First-principles data

| compound | system | functional | remark | saddle-point energy with respect to the gaseous reactant [eV] |
|---|---|---|---|---|
| reaction Mo(CH2CHCH2)Cp(CO)2* → Mo(CH2CHCH)Cp(CO)2* + H* on Mo(110) precovered with 9.1 CO per nm² | 1.75 nm² of surface per periodic cell | rev-vdW-DF2 | this method missed its lab check on clean surfaces' barriers; any barrier to entering the layer is left out | -2.49 |
| the reaction Rh(acac)3* → Rh(acac)2* + acac* on Rh(100) | acac: acetylacetonate | RPBE//rev-vdW-DF2 | DFT didn't follow the whole path | 1.64 |
| the reaction Ru(CH2CHCH2)2(cod)* → Ru(CH2CHCH2)(cod)* + CH2CHCH2* on Ru(0001) precovered with 7.5 CO per nm² | 1.59 nm² cell, cod: 1,5-cyclooctadiene | rev-vdW-DF2 | this method missed its lab check on clean surfaces' barriers; the barrier may be too high, as the path starts above the reactants' lowest state; the saddle has no imaginary mode on a rigid slab; a lower path may have been missed; any barrier to entering the layer is left out; the saddle is mainly another motion than the bond's breaking | -0.98 |
| reaction AlH3(N(CH3)3)* → AlH3* + N(CH3)3* on Ir(111) precovered with 1.9 hfac per nm² | 1.61 nm² cell, hfac: hexafluoroacetylacetonate | r²SCAN+rVV10//rev-vdW-DF2 | the same calculation in rev-vdW-DF2 missed its lab check on clean surfaces' barriers; the barrier may be too high, as the path starts above the reactants' lowest state; only an estimate, as no saddle converged; further bonds break past the saddle | -3.20 |